The reaction O-H* + Ru(EtCp)2 → O-Ru(EtCp)* + EtCpH (Ru(EtCp)2 = bis(ethylcyclopentadienyl)ruthenium) at a full inhibitor layer of 1,3-diisopropylimidazol-2-ylidene (bound by IiPr + H* → C9H17N2*; 0.7 per nm²) on methylated a-SiO2 (SiOCH model) with 2.8 Si-CH3 and 1.4 OH per nm² (surface cell area 1.45 nm²) was studied in rev-vdW-DF2//r²SCAN+rVV10 (remark: not checked against measurements; one patch of a glass that a learned potential made; the slab may have a lower form), where its E_TS − E(separated reactants) equals 2.12 eV, its reaction barrier from the adsorbed state equals 2.91 eV, its increase in TS energy caused by the inhibitor, relative to the uninhibited surface, each at its best site equals 0.92 eV, its reaction energy with the products still adsorbed, referenced to the separated reactants equals 1.37 eV and its reaction energy from the separated reactants to the separated products equals 2.73 eV.
Within scalar-relativistic r²SCAN, a two-atom system of uncharged Zn and Sb in free space (minimum-energy electronic state among those found) is found to have a HOMO eigenvalue at an interatomic distance of 0.7 Å of -1.84 eV, a HOMO eigenvalue at an interatomic distance of 0.8 Å of -3.46 eV, a HOMO eigenvalue at an interatomic distance of 0.9 Å of -6.53 eV, a HOMO eigenvalue at an interatomic distance of 1 Å of -6.69 eV, a HOMO eigenvalue at an interatomic distance of 1.1 Å of -6.31 eV and a HOMO eigenvalue at an interatomic distance of 1.2 Å of -6.18 eV.
Within PBE0-D3(BJ)//ωB97X-D3(BJ), the ligand redistribution NbF5(g) + SiCl4(g) → NbClF4(g) + SiCl3F(g) (remark: not checked against measurements) is found to have a ΔH‡(298 K) relative to separated reactants on the singlet surface of 63.7 kJ mol⁻¹.
the displacement of one H2O from [Ba(H2O)9]²⁺(aq) by C2H4NO2⁻(aq) to form [Ba(C2H4NO2)(H2O)8]⁺(aq) (ligand, in any protonation state: glycinate) was studied in PBE0-D3(BJ)/SMD//B3LYP-D4 with no outer waters (remark: the same calculation in ωB97M-V/SMD missed its lab check; the method's mean absolute error on like measurements is 8.8 log units), where its log₁₀ K_bind (25 °C) equals 3.1.